| Formula | Symmetry | Case | Method | Result |
|---|---|---|---|---|
| cubic BaSrHgSn | F-43m, No. 216 | - | r²SCAN | magnetization M 0.00 μB per atom |
| triclinic Ag3Co2F7 | P1, No. 1 | start: HSE06 | DFT (HSE06) | HSE06 starting-point band gap for G0W0 2.49 eV |